r2SCAN+rVV10 gives a surface Ru atom (bonded to 6 Al and 4 Ru, and to O of the adsorbate; level with the adsorbate-free surface's top heavy atom) beside intact adsorbed CF3COOH on pristine RuAl (110) facet (surface concentration Γ = 1.00 nm⁻²) a min. Ru-Al bond distance of 2.52 Å, a longest Ru–Al bond of 2.67 Å, a min. Ru-Ru bond distance of 2.90 Å, a length of the longest ruthenium–ruthenium bond of 2.99 Å and a Ru(surface)-O(adsorbate) bond distance of 2.25 Å.